{"formula": "hydroxylated monoclinic HfO2(-111), with 2.3 terminal OH and 2.3 bridging OH per nm²", "case": "surface Hf atom (bonded to 6 O, and to F of the adsorbate; 1.8 Å below the adsorbate-free surface's top heavy atom) beside intact adsorbed CH3F, coverage 0.76 per nm²", "xc": "HSE06 ΔSCF on r2SCAN+rVV10 geometries", "remark": "its lab check passed, but had no case like this; less sure for a transition metal in a compound", "hafnium 4f7/2 core-electron binding energy shift (ΔCEBE) from the same level in the substrate [eV]": 0.28}
{"formula": "initially bare Mo(100), then modified (added N: 10.1 per nm²)", "case": "recoil ejection of Mo from the surface, kick along the outward normal to the Mo atom, which has 9 Mo-Mo and 4 Mo-N bonds to the surface and lies 0.25 Å below the highest atom, 0.79 nm² cell at 0 K, one trajectory after a recoil of 7.634 eV", "xc": "r2SCAN molecular dynamics", "force on molybdenum directed back towards the surface at 176.58 fs [eV/Å]": 0.38, "force on molybdenum directed back towards the surface at 227.11 fs [eV/Å]": 0.21}
{"formula": "α-quartz SiO₂", "case": "C-Ge pair (C_Si–Ge_Si), total magnetic moment 1 μB for q = +1 and 0 μB for q = 0", "xc": "DD-r2SCAN", "remark": "such values missed their lab check", "relaxation energy in charge state +1, from the equilibrium geometry of charge state 0 [eV]": 2.46, "relaxation energy in charge state 0, from the equilibrium geometry of charge state +1 [eV]": 3.12}
{"formula": "a (111) superlattice of perovskite SrZrO3 and BaZrO3", "case": "3 and 1 cation planes in turn, stress-free, space group P21, pseudocubic axes a ≤ b ≤ c, single domain at 0 K and fixed strain", "xc": "r2SCAN+rVV10 with PBEsol's Born charges and ε∞", "remark": "not checked against measurements; the cell is polar, so this may be a frozen ferroelectric's response", "mean zero-frequency dielectric permittivity ε(0)": 36.8, "out-of-plane static dielectric constant": 39.6, "static relative permittivity along the a axis": 37.7, "b-axis static dielectric constant": 36.4, "static permittivity parallel to the c axis": 36.4}
{"formula": "aqueous-phase silicon–nitrogen bond hydrolysis assisted by NH₃ in silicon nitride modeled as the Si(NH₂)₂F-N(SiH₃)₂ cluster", "case": "3 additional explicit water molecules, 1 M etchant, associative mechanism", "xc": "ωB97M-V/C-PCM//B3LYP-D4", "remark": "this method missed its lab check", "G_rel of the product complex (25 °C, reference: infinitely separated reactants) [kJ mol⁻¹]": -34.6}
{"formula": "free-standing (101) slab of tetragonal (P42/nmc) Hf₀.₅Zr₀.₅O₂ with 6 cation layers", "case": "indexed on a 3.6 × 3.6 × 5.2 Å cell, Hf and Zr in alternate planes, 1×2 cell, bare, doped with 1 Si for Hf per 90 Å² cell, dopants in the outermost cation layer at the face with the lower vacuum level before doping", "xc": "r2SCAN+rVV10", "remark": "not checked against measurements", "Si solution energy E_sol (α-cristobalite as source, monoclinic HfO₂ as by-product) [eV per Si]": 0.441, "Δ(ΔE_vac) on doping (higher minus lower vacuum-level face of the undoped film) [eV]": -0.32}
{"formula": "Ga-Zn-O in the amorphous phase (Ga:Zn at. ratio 2:1)", "case": "O atom (neighbours Ga at 1.89 Å (which has 4 O), Ga at 1.91 Å (5 O), Ga at 1.98 Å (5 O), Zn at 2.12 Å (4 O); 3.74 Å from the defect) at an O vacancy (charge +2; the missing O was bonded to 2 Ga and 1 Zn; nearest metals Zn at 2.2 Å, Ga at 2.9 Å, Ga at 3.4 Å, Ga at 3.4 Å and Zn at 3.4 Å), 1 eV smearing, energy calibration from the experimental ZnO peak position", "xc": "r2SCAN with half a core hole", "remark": "not checked against measurements; a learned potential made the glass; includes a lasting rearrangement of the glass", "cross section at the 1st of 2 maxima in the O K-edge NEXAFS spectrum [Mb]": 1.39, "oxygen K-edge photoabsorption cross section at peak 2 of 2 [Mb]": 0.85}
{"formula": "the reaction Rh(Me-amd)(CO)2* → Rh(CO)2* + Me-amd* on Rh(111) precovered with 23.5 B per nm²", "case": "1.57 nm² cell, Me-amd: N,N'-dimethylacetamidinate", "xc": "harmonic transition-state theory on rev-vdW-DF2", "remark": "this method missed its lab check on clean surfaces' barriers; the surface itself rearranges; an adsorbed state may be short-lived; the layer has a lower arrangement that the search missed; the search may have missed a lower arrangement of the layer; DFT didn't follow the whole path; may be too fast, as any rise to the separated fragments isn't counted", "log10 of the rate constant of the forward reaction in s⁻¹ at 200 °C": 8.0, "log10 of the rate constant of the forward reaction in s⁻¹ at 300 °C": 9.0, "log10 of the rate constant of the forward reaction in s⁻¹ at 400 °C": 9.8}
{"formula": "aqueous [TeF4(OH)]⁻", "case": "square pyramidal, singlet", "xc": "B3LYP-D4/C-PCM with 12 explicit outer waters", "average tellurium–fluorine bond length [Å]": 2.077, "average Te–OH bond length [Å]": 1.920, "number of hydrogen bonds donated to outer-sphere water molecules": 1, "number of hydrogen bonds accepted from outer-sphere water molecules": 6}
{"formula": "gaseous Me2NNH2", "case": "name: 1,1-dimethylhydrazine", "xc": "binary-encounter-Bethe (BEB) theory on G0W0 levels//ωB97X-D3(BJ)", "remark": "not checked against measurements", "position of the maximum in the electron ionisation cross-section [eV]": 76}
{"formula": "reaction Al(C2H5)(EtCp)* → Al(C2H5)* + (EtCp)* on Al/Ir-terminated IrAl(110)", "xc": "harmonic transition-state theory on optB88-vdW//rev-vdW-DF2", "remark": "the same calculation in rev-vdW-DF2 missed its lab check on barriers; an adsorbate's ring lies on the surface, and has nearly left its metal", "log10 of the rate constant of the forward reaction in s⁻¹ at 200 °C": 10.0, "log10 of the rate constant of the forward reaction in s⁻¹ at 300 °C": 10.7, "log10 of the rate constant of the forward reaction in s⁻¹ at 400 °C": 11.1}
{"formula": "Y/W co-doped tetragonal ZrO₂ (P42/nmc) with 6.25% Y and 3.12% W on the cation sites", "case": "fully relaxed, single Zr₂₉Y₂WO₆₄ SQS", "xc": "HSE06 on r2SCAN+rVV10 geometries", "remark": "the same calculation in r2SCAN+rVV10 missed its lab check", "energy above the polar orthorhombic phase (Pca2_1) [meV per formula unit]": 11.9}
{"formula": "6-atom Rh cluster on the bare m-WO₃(001) surface", "case": "no chemical reaction with the support", "xc": "r2SCAN+rVV10", "remark": "this method missed its lab check; may include a change of the surface itself; the flat form isn't level", "energy of the heaped or upright form relative to the flat-lying form [eV]": -2.31}
{"formula": "gaseous AlCl(OSiH3)", "case": "name: chloro(siloxo)aluminium", "xc": "G0W0@ωB97X-D3(BJ)//ωB97X-D3(BJ)", "remark": "not checked against measurements", "binding energy of occupied level 7, counted from the highest, with levels of like energy grouped [eV]": 14.2, "binding energy of occupied level 8, counted from the highest, with levels of like energy grouped [eV]": 15.7, "binding energy of occupied level 9, counted from the highest, with levels of like energy grouped [eV]": 18.8, "binding energy of occupied level 10, counted from the highest, with levels of like energy grouped [eV]": 24.9, "binding energy of occupied level 11, counted from the highest, with levels of like energy grouped [eV]": 30.4}
{"formula": "wurtzite AlN", "case": "Ca-Hf pair (Ca_Al–Hf_Al), charge state 0", "xc": "r²SCAN", "remark": "such values missed their lab check", "initial-state ΔBE(N 1s) vs. defect-free crystal (single atom at r = 1.3 Å from defect center) [eV]": -0.23, "initial-state ΔBE(N 1s) vs. defect-free crystal (single atom at r = 2.1 Å from defect center) [eV]": 0.44, "initial-state contribution to the N 1s XPS binding-energy shift from the pristine crystal, averaged over 2 atoms 2.7 Å from the defect centre [eV]": -0.98, "initial-state ΔBE(N 1s) vs. defect-free crystal (single atom at r = 3.1 Å from defect center) [eV]": 0.29, "initial-state ΔBE(N 1s) vs. defect-free crystal (single atom at r = 3.2 Å from defect center) [eV]": 0.29, "initial-state ΔBE(N 1s) vs. defect-free crystal (single atom at r = 3.7 Å from defect center) [eV]": -0.78}
{"formula": "β-phase Si₃N₄ (0001) surface with areal densities of 6.0 NH₂/nm² and 6.0 NH/nm²", "case": "band of the scissor of NH2 bonded to Si (mixed with the scissor of NH2 bonded to Hf; 3 modes per cell) at the reacting site before the step N-H* + N-Hf(NH2)3* → (N)2Hf(NH2)2* + NH3 (earlier: HfCl4 binds at N-H and loses Cl as HCl, then NH3 replaces the grafted group's Cl with NH2, releasing HCl (three times)), cell area 1.5 nm²", "xc": "GGA-PBEsol", "remark": "not checked against measurements", "infrared intensity per cell for polarization perpendicular to the surface [km/mol]": 85}
{"formula": "wet-chemical oxidation of the Ge-Ge bond in the germanium model cluster Ge(GeH₃)₂(OH)-GeH₃ by aqueous peracetic acid containing HF", "case": "3 more explicit waters, c(etchant) = 1 mol/L, etchant preassembled, oxidation in multiple steps", "xc": "ωB97M-V/SMD//B3LYP-D4", "remark": "this method missed its lab check; probably too high, as this functional overestimates saddles with a long O-O bond", "electronic energy of the second transition state relative to the separated reactants (2 Ge-O bonds form, Ge-Ge breaks and O-O breaks) [kJ/mol]": 53.3}
{"formula": "monoclinic (P21/c) ZrO2 with Sr on 6.25% of the cation sites and W on 6.25% of the cation sites", "case": "stress-free, one quasi-random Zr28Sr2W2O64 cell", "xc": "GGA-PBEsol", "remark": "not checked against measurements", "shortest lattice parameter of the pseudocubic cell [Å]": 5.151, "intermediate edge length of the pseudocubic cell [Å]": 5.235, "longest pseudocubic lattice parameter [Å]": 5.303}
{"formula": "aqueous cleavage of the Si-O bond of Si(OH)3-OH by water (helped by ethylenediamine)", "case": "3 additional explicit water molecules, 1 M etchant, associative mechanism", "xc": "B3LYP-D4/C-PCM", "remark": "this method missed its lab check", "increase in Gibbs energy at 25 °C across the pair of points setting the barrier in ωB97M-V [kJ mol⁻¹]": 47.6}
{"formula": "SiHMe3 adsorbed on amorphous Al2O3 with 7.2 F per nm²", "case": "associative (non-dissociative) adsorption at 0.90 nm⁻²", "xc": "r2SCAN+rVV10", "remark": "one small patch, and a learned potential made the glass; the surface is metastable, as it has a lower form", "shortest H(adsorbate)-Al(surface) bond length [Å]": 1.82, "largest change in Si-H bond length on adsorption [Å]": 0.045, "largest change in Si-C bond length on adsorption [Å]": -0.020}
{"formula": "excess Pt atom in non-crystalline Ni₅₀Zr₅₀", "case": "relaxed from the largest voids, site-averaged", "xc": "r²SCAN", "remark": "this method missed its lab check; a learned potential made the glass; single hops understate the barrier to diffusion", "activation energy of the lowest-barrier elementary jump [eV]": 1.04}
{"formula": "Ta₂AlC", "sg": "P6₃/mmc, #194", "case": "interstitial Ni (Niᵢ) diffusion", "xc": "RPBE on r2SCAN geometries", "remark": "not checked against measurements", "activation energy for migration within the (001) plane [eV]": 0.88, "E_m (3D), upper bound [eV]": 7.00, "solution energy at the highest saddle point, relative to bulk Ni [eV]": 0.94}
{"formula": "Ru(C6H6)(tmm) adsorbed on Ru(0001) precovered with 10.1 H per nm²", "case": "1.59 nm² cell, tmm: trimethylenemethane", "xc": "rev-vdW-DF2", "remark": "the search may have missed a lower arrangement of the layer", "Bader net charge Q_ads [e]": -0.14, "adsorption-induced work function change [eV]": -0.82, "highest harmonic vibrational frequency of the adsorbate [1/cm]": 3116}
{"formula": "Al₂Sc", "sg": "Fd3̄m, #227", "case": "freestanding (111) thin film (t = 1.09 nm), slab of 9 atomic planes cleaved to leave Al 1.64 Å above the underlying Sc plane on each face, conduction along [101̄] at 300 K", "xc": "r²SCAN", "remark": "not checked against measurements", "ballistic-limit G/W (chemical potential shift Δμ = -0.2 eV) [G₀/nm]": 8.12, "ballistic-limit G/W (chemical potential shift Δμ = -0.1 eV) [G₀/nm]": 7.53, "ballistic-limit G/W (chemical potential shift Δμ = +0.1 eV) [G₀/nm]": 6.68, "ballistic-limit G/W (chemical potential shift Δμ = +0.2 eV) [G₀/nm]": 5.18}
{"formula": "Ti₂N", "sg": "P4₂/mnm, #136", "case": "interstitial I (Iᵢ) diffusion", "xc": "PBEsol on rescaled r2SCAN geometries", "remark": "not checked against measurements; the lowest interstitial has a host atom off its site, which may take a high barrier to reach; in the undisturbed crystal it would dissolve less, bind to vacancies more strongly and perhaps move faster; the small cell strains the interstitial, raising its energy; the small cell strains the saddle, raising its energy; reaching this path from the most stable site may cost more", "activation energy for migration along [001] neglecting zero-point energy [eV]": 0.48, "energy barrier for [001] diffusion with zero-point vibrational energy from r2SCAN [eV]": 0.47}
{"formula": "bare CoSi2(111), ending in a Si-Co-Si trilayer", "case": "surface Si atom (bonded to 3 Co and Si, and to Ni of the adsorbate; 0.1 Å above the adsorbate-free surface's top heavy atom) beside intact adsorbed NiCp2, coverage 0.91 per nm²", "xc": "PBEsol ΔSCF on r2SCAN+rVV10 geometries", "remark": "its lab check passed, but had no case like this; partly dissociated, with a bond stretched by over 18%", "Si 2p3/2 BE (vs. E_F, one-point calibration to experiment) [eV]": 99.12, "silicon 2p3/2 core-electron binding energy shift (ΔCEBE) from the same level in the substrate [eV]": -0.46}
{"formula": "Hf", "sg": "P6₃/mmc, #194", "case": "Cd diffusing by the vacancy mechanism, occupying the Hf lattice site, associated with a missing Hf atom", "xc": "PBEsol on r2SCAN geometries", "remark": "not checked against measurements", "activation energy for migration within the (001) plane [eV]": 0.96, "E_m (3D), upper bound [eV]": 1.00, "maximum saddle-point energy of the dopant-moving jumps, with the lowest dopant–vacancy pair as zero [eV]": 0.96, "solute–vacancy binding enthalpy at 0 K (positive when the pair is bound) [eV]": 0.08}
{"formula": "monoclinic ZrO2", "sg": "P21/c", "case": "Cl on O's site next to N on O's site, charge +3, spin 1/2, on the O site with 3 Zr at a mean 2.09 Å and the O site with 3 Zr at a mean 2.09 Å, about C1 symmetry, nucleus: N with 1 O at 1.37 Å and 2 Zr at 2.15 to 2.26 Å, part of the defect and with the most spin", "xc": "r2SCAN on HSE06 geometries", "¹⁴N quadrupole coupling constant e²qQ/h [MHz]": -6.74, "net unpaired spin inside the atomic Voronoi polyhedron [electrons]": 0.748}
{"formula": "Nb₄N₃", "sg": "I4/mmm, #139", "case": "Sn diffusing by the vacancy mechanism, Nb-site species + V_Nb pair, chemical-potential range cut off by elemental precipitation or spontaneous vacancies, stability against other compounds not imposed", "xc": "PBEsol on r2SCAN geometries", "remark": "the same calculation in r2SCAN missed its lab check; diffusion in real samples may be far faster", "Q with thermal equilibrium vacancies (Nb-rich limit) [eV]": 5.16, "Q with thermal equilibrium vacancies (N-rich limit) [eV]": 3.12}
{"formula": "HfO₂/SiO₂ on strained Si₀.₇₅Ge₀.₂₅(001) lattice-matched in plane to Si", "case": "added F atom (bonded to 1 Si at 1.63 Å; 0.4 Å into the Si0.75Ge0.25 from the Si0.75Ge0.25/SiO2 interface at the channel's upper face) at an O vacancy with added 2 F (charge 0; 0.2 Å into the Si0.75Ge0.25 from the Si0.75Ge0.25/SiO2 interface at the channel's upper face) in a stack", "xc": "HSE", "remark": "one small model of the interface; the alloy is an ordered stand-in", "fluorine partial atomic charge (IAO scheme, ground state) [e]": -0.55}
{"formula": "bixbyite In₂O₃", "sg": "Ia3̄, #206", "case": "N-vacancy pair (N_O–V_In), charge 0, C1 symmetry, atom: the defect's N, with 1 O and 1 In as neighbours", "xc": "r²SCAN", "valence angle ∠(O–N–In) [degrees]": 119}
{"formula": "Rh in place of one Al atom 2.2 Å below the Al/Rh-terminated RhAl(110) surface", "xc": "RPBE on rescaled rev-vdW-DF2 geometries", "remark": "the same calculation in rev-vdW-DF2 missed its lab check on pure metals", "Rh_Al defect formation energy with chemical potentials from solid Rh and solid Al [eV]": 2.87, "E_seg (vs. equivalent site 4.3 Å deep, negative when this site is preferred) [eV]": -0.09}